Q: What does r2SCAN give for a (100)-oriented intermetallic ZrRhAg$_{2}$ surface (I4/mmm) (film 3.8 angstroms in thickness)?
A: The mean nearest-neighbor separation is 2.644 angstrom, the slab thickness d between the centres of the outermost atoms is 2.031 angstrom and the shortest nearest-neighbor distance is 2.483 angstrom.

Task: estimate the PBEsol result for the (101) surface plane of SmCoSb$_{2}$ (samarium cobalt antimonide) (P4/nmm) (film 7.8 angstroms in thickness).
Answer: mean nearest-neighbor separation 2.678 angstrom, slab thickness d between the centres of the outermost atoms 6.910 angstrom and shortest nearest-neighbor distance 2.407 angstrom

Task: estimate the PBEsol result for a (110)-oriented slab of intermetallic Hf$_{5}$RuRh$_{4}$ (roughly 9 Å in thickness, outermost Rh sites occupied by Cu).
Answer: mean nearest-neighbor separation 2.670 angstrom, thickness between the outermost atoms 7.206 angstrom and shortest interatomic distance between a substituted site and the remainder of the film 2.691 angstrom

Task: estimate the r2SCAN result for a (101)-oriented intermetallic W$_{6}$Mo surface (I4/mmm) (film 9.4 angstroms in thickness).
Answer: mean nearest-neighbor separation 2.627 angstrom, slab thickness d between the centres of the outermost atoms 8.523 angstrom and shortest nearest-neighbor distance 2.557 angstrom

Q: What does r2SCAN give for the (101) surface of Rh5Ni4 (I4/mmm) (13.2 Å film)?
A: The mean nearest-neighbor separation is 2.531 angstrom, the slab thickness d between the centres of the outermost atoms is 11.98 angstrom and the shortest nearest-neighbor distance is 2.453 angstrom.

Task: estimate the HSE06 result for the (110) surface of Sn2OFBr (Cmme) (10.3 Å film).
Answer: mean nearest-neighbor separation 2.287 angstrom, slab thickness d between the centres of the outermost atoms 8.544 angstrom and shortest nearest-neighbor distance 2.070 angstrom

Q: What does HSE06 give for the (100) surface plane of Sr$_{2}$HfS$_{4}$ (strontium hafnium sulfide) (Pbam) (film 7.3 angstroms in thickness)?
A: The mean nearest-neighbor separation is 2.614 angstrom, the slab thickness d between the centres of the outermost atoms is 6.495 angstrom and the shortest nearest-neighbor distance is 2.407 angstrom.

Task: estimate the r2SCAN result for a (11$\bar{2}$0)-oriented intermetallic RuPt surface (P$\bar{6}$m2) (film 6.9 angstroms in thickness).
Answer: mean nearest-neighbor separation 2.583 angstrom, slab thickness d between the centres of the outermost atoms 5.375 angstrom and shortest nearest-neighbor distance 2.512 angstrom

Task: estimate the HSE06 result for the (11-20) surface of KBiSSe (R3m) (8.3 Å film).
Answer: mean nearest-neighbor separation 2.735 angstrom, slab thickness d between the centres of the outermost atoms 6.970 angstrom and shortest nearest-neighbor distance 2.534 angstrom

Task: estimate the r2SCAN result for the (010) surface of V3C2 (Cmcm) (4.6 Å film).
Answer: mean nearest-neighbor separation 1.930 angstrom, slab thickness d between the centres of the outermost atoms 3.685 angstrom and shortest nearest-neighbor distance 1.872 angstrom

Q: What does PBEsol give for a (001)-oriented slab of intermetallic TaV$_{5}$W$_{6}$ (slab thickness ca. 13 Å, Miller indices {110} in the underlying cubic lattice, Ti substitution at the outermost V positions)?
A: The mean nearest-neighbor separation is 2.643 angstrom, the thickness between the outermost atoms is 11.00 angstrom and the shortest interatomic distance between a substituted site and the remainder of the film is 2.646 angstrom.

Task: estimate the r2SCAN result for a (10$\bar{1}$0)-oriented ReB2-type WB$_{2}$ surface (P6$_{3}$/mmc) (film 7.6 angstroms in thickness).
Answer: mean nearest-neighbor separation 1.890 angstrom, slab thickness d between the centres of the outermost atoms 5.531 angstrom and shortest nearest-neighbor distance 1.667 angstrom

Q: What does PBEsol give for the (11$\bar{2}$0) surface plane of InSnBr$_{3}$ (indium tin bromide) (R3c) (film 11.9 angstroms in thickness)?
A: The mean nearest-neighbor separation is 2.828 angstrom, the slab thickness d between the centres of the outermost atoms is 10.18 angstrom and the shortest nearest-neighbor distance is 2.647 angstrom.

Task: estimate the HSE06 result for a (101)-oriented MnTl$_{2}$Cl$_{2}$Br$_{4}$ surface (I4/mmm) (film 22.8 angstroms in thickness).
Answer: mean nearest-neighbor separation 2.597 angstrom, slab thickness d between the centres of the outermost atoms 20.70 angstrom and shortest nearest-neighbor distance 2.251 angstrom

Task: estimate the r2SCAN result for a (110)-oriented intermetallic Ti$_{4}$TaRu$_{5}$ surface (P4/mmm) (film 8.7 angstroms in thickness).
Answer: mean nearest-neighbor separation 2.584 angstrom, slab thickness d between the centres of the outermost atoms 6.752 angstrom and shortest nearest-neighbor distance 2.480 angstrom

Task: estimate the PBEsol result for a (100) film of HfZrTa2Si2 (about 8 Å thick, with V for the outermost Ta).
Answer: mean nearest-neighbor separation 2.665 angstrom, thickness between the outermost atoms 5.807 angstrom and shortest interatomic distance between a substituted site and the remainder of the film 2.600 angstrom